DFT results

1. tetragonal ZnAl₂Se₂S₂ in P4̄, no. 81: PET-OMat-S (machine-learned potential) ΔHf -0.92 eV atom⁻¹
2. rhombohedral ScHf₂Fe₉ in R3̄m, no. 166, -4.5% uniaxial deformation along [0001]: DFT (PBEsol) average volume per atom 12.7 Å³ per atom
3. trigonal HfZrSnSe₆ in P3m1, no. 156: TPSS density of states N(E) averaged over approximately EF ± 0.2 eV 0.372 states/eV per atom
4. tetragonal Pt₄Ag₃Sn in I4/mmm, no. 139: MACE-MPA-0 (machine-learned potential) Voigt–Reuss–Hill shear modulus 44.08 GPa, polycrystalline Young's modulus (Hill) 119.7 GPa, stiffness matrix element C11 187.8 GPa, stiffness matrix element C12 118.1 GPa, stiffness matrix element C13 121.8 GPa, stiffness matrix element C33 167.3 GPa